Simulation summary

DFT (r2SCAN) predicts that Cu2ZrAl (P63/mmc) has a distance between the nearest copper and aluminum atoms of 2.53 angstrom and a distance between the nearest copper and zirconium atoms of 2.70 angstrom.

r2SCAN+rVV10 predicts that RuS3Cl8 (P-1) has a distance between the nearest sulfur and chlorine atoms of 2.05 angstrom, a distance between the nearest ruthenium and sulfur atoms of 2.22 angstrom and a distance between the nearest ruthenium and chlorine atoms of 2.39 angstrom.

r2SCAN+rVV10 gives RbDy2Cl7 (No. 62) a distance between the nearest dysprosium and chlorine atoms of 2.67 angstrom and a distance between the nearest rubidium and chlorine atoms of 3.39 angstrom.

DFT (r2SCAN) predicts that Li2MgTl (No. 225) has a distance between the nearest lithium and magnesium atoms of 2.90 angstrom and a distance between the nearest lithium and thallium atoms of 2.90 angstrom.

DFT (r2SCAN) gives Ca6Mg2Ir (No. 225) a distance between the nearest calcium and iridium atoms of 2.70 angstrom and a distance between the nearest calcium and magnesium atoms of 3.83 angstrom.

r2SCAN+rVV10 predicts that C8H10MnN4O6 (No. 14) has a distance between the nearest manganese and oxygen atoms of 2.17 angstrom.

DFT (r2SCAN) gives VGaAl (Cmmm) a distance between the nearest gallium and aluminum atoms of 2.56 angstrom and a nearest-neighbour spacing d(V–V) of 2.58 angstrom.

DFT (r2SCAN) gives Sr2Pt2Ag (No. 71) a nearest-neighbour spacing d(Pt–Pt) of 2.69 angstrom, a distance between the nearest platinum and silver atoms of 2.78 angstrom and a distance between the nearest strontium and platinum atoms of 3.12 angstrom.